Simulation summary

crystal & case & functional & remark & polarisation along the film normal at mid-thickness as a proportion of its bulk value [%] \\
\hline
ferroelectric orthorhombic (Pca2_1) Hf0.5Zr0.5O2(111) sandwiched between short-circuited Ir(111) electrodes & 6 cation planes thick, ordered alloy, fcc Ir strained to fit the film, abrupt single-domain model, polarization counted from cubic fluorite, with 1/2 O added and 1/2 H added for each outermost cation at its top interface, polarized away from the top interface & r2SCAN+rVV10 & not checked against measurements & 90 \\
slab of hexagonal wurtzite Al0.86Sc0.14N(0001) in contact on both sides with the (0001) surface of short-circuited titanium electrodes & 8-cation-layer film, minority cations ordered in zigzag chains, hcp-Ti electrodes strained to the film lattice, monodomain & r2SCAN+rVV10 & not checked against measurements; an interface reacted & 103 \\
orthorhombic (Pca2_1) HfO2(001) ferroelectric capacitor with Mo(110) electrodes at zero bias & 8 cation planes thick, electrodes of bcc molybdenum strained to match the film, sharp single-domain model, polarization counted from cubic fluorite, 1/2 O removed and 1/2 N added for every outermost cation at the top interface, polarized toward the top interface & r2SCAN+rVV10 & not checked against measurements & 95 \\